Calculated properties

compound & symmetry & case & method & remark & result & measured \\
\hline
beta-Sn$_3$N$_4$ & - & S substituting for N (site 2 of 2), 1 out of 16 & optB88-vdW & doubtful: it includes the strain energy of another functional's geometry & substitution energy -0.4 eV & - \\
molybdenum chromium silicide (MoCr$_2$Si$_6$) & C222 & neutral vacant Mo site, cell size N$_{atoms}$ = 36 & TPSS & - & computed gap between filled and empty levels 0.000 eV & - \\
Al3Sn & I4/mmm & (100) surface, 6.4 Å film & revPBE+SOC & doubtful: it includes the strain energy of another functional's geometry & surface energy 0.4 J/m² & - \\
Na-Pt-In-Pb compound NaPtInPb & F$\bar{4}$3m & (110) face, 9.7 Å slab & PBE & doubtful: it includes the strain energy of another functional's geometry & surface energy 0.1 J/m² & - \\
CsCdF3 & R-3m & Ca substituting for Cs, under +3% of biaxial strain in the (111) plane (on the ordered crystal's own axes), 1 in 8 & AM05 & doubtful & substitution energy -0.2 eV & - \\
diamond-cubic Ge & - & Ga substitutional, 1 out of 32 & MACE-MPA-0 (machine-learned potential) & - & substitution energy 0.0 eV & - \\
GaSb-I(110) & - & 11.0 Å slab & PBE & - & electron affinity 4.1 eV & electron affinity 4.06 eV (single crystal, (110) face, photoelectric threshold minus gap) \\
Zr-Ni compound Zr$_2$Ni & I4/mcm & (101) face, 6.0 Å slab & PBEsol & - & surface energy 2.0 J/m² & - \\
ruthenium oxide (RuO$_2$) & P4$_2$/mnm & (001) face, 4.6 Å slab & PBE+D2 & - & work function 4.4 eV & RuO2 (P42/mnm): work function 4.8 eV \\
D022 VAl$_3$ & - & - & r2SCAN & - & density of states within about 0.4 eV of the Fermi level 0.209 states/eV per atom & - \\
Hf$_4$CN$_3$ & Pm$\bar{3}$m & S substituting for C, 1 out of 4 & r2SCAN & - & substitution energy 1.6 eV & - \\
TiWGe & P-62m & (10-10) surface, 6.1 Å film & PBE & - & density of states within about 0.2 eV of the Fermi level 0.933 states/eV per atom & - \\